Na3PaTi2Te6 (C2/m) by r2SCAN+rVV10 -> average Bader charge of Na 0.85 e, average Bader charge of Pa 1.86 e, average Bader charge of Ti 1.36 e, average Bader charge of Te -1.19 e
PdN2O2 (R-3m) by r2SCAN+rVV10 -> average Bader charge of Pd 1.49 e, average Bader charge of N 0.00 e, average Bader charge of O -0.74 e
KPaVO5 (C2/c) by r2SCAN -> average Bader charge of K 0.86 e, average Bader charge of Pa 2.99 e, average Bader charge of V 2.12 e, average Bader charge of O -1.20 e
Hf4Co2In4Sn (P2/m) by r2SCAN -> average Bader charge of Hf 1.30 e, average Bader charge of Co -1.32 e, average Bader charge of In -0.48 e, average Bader charge of Sn -0.65 e
Ca2Sc3Sn4 (P2_1/c) by r2SCAN -> average Bader charge of Ca 1.36 e, average Bader charge of Sc 1.45 e, average Bader charge of Sn -1.77 e
C7H5CdN3S2 (P2_1/c) by r2SCAN+rVV10 -> average Bader charge of Cd 1.24 e, average Bader charge of C 0.31 e, average Bader charge of N -1.38 e, average Bader charge of H 0.08 e, average Bader charge of S 0.16 e
Na3CuTi3S8 (R-3m) by r2SCAN -> average Bader charge of Na 0.86 e, average Bader charge of Cu 0.74 e, average Bader charge of Ti 1.85 e, average Bader charge of S -1.11 e
ZnNiSiO4 (Cmcm) by r2SCAN+U -> average Bader charge of Zn 1.34 e, average Bader charge of Ni 1.40 e, average Bader charge of Si 3.30 e, average Bader charge of O -1.51 e
Sr2NBr (P63/mmc) by r2SCAN+rVV10 -> average Bader charge of Sr 1.42 e, average Bader charge of N -2.01 e, average Bader charge of Br -0.84 e
CuSc6Se3S2 (C2/m) by r2SCAN -> average Bader charge of Cu -2.09 e, average Bader charge of Sc 1.60 e, average Bader charge of Se -1.46 e, average Bader charge of S -1.58 e
InTeI (P21/c) by r2SCAN+rVV10 -> average Bader charge of In 0.91 e, average Bader charge of Te -0.43 e, average Bader charge of I -0.47 e
ZnNiMnTe3 (P2_1/m) by r2SCAN+rVV10 -> average Bader charge of Zn 0.50 e, average Bader charge of Ni -0.09 e, average Bader charge of Mn 0.90 e, average Bader charge of Te -0.44 e
CoRhPt (I4mm) by r2SCAN -> average Bader charge of Co 0.52 e, average Bader charge of Rh -0.11 e, average Bader charge of Pt -0.41 e
alpha-niobium hemicarbide (Pnma) by r2SCAN -> average Bader charge of Nb 0.96 e, average Bader charge of C -1.92 e
Sc2PdAu (Fm-3m) by r2SCAN -> average Bader charge of Sc 1.63 e, average Bader charge of Pd -1.48 e, average Bader charge of Au -1.79 e
TlScP2S7 (C2) by r2SCAN+rVV10 -> average Bader charge of Tl 0.75 e, average Bader charge of Sc 1.87 e, average Bader charge of P 1.65 e, average Bader charge of S -0.84 e